When cubic perovskite lead hafnium oxide (started as Pmmm) is calculated with DFT-PBEsol, the energy of formation is -2.6 eV/atom. We ran optB88-vdW on TiMoN2 (space group R-3m, No. 166) and found that its density of states within about 0.2 eV of the Fermi level is 0.562 states/eV per atom and its mean Fermi velocity is 5.164 10⁵ m/s.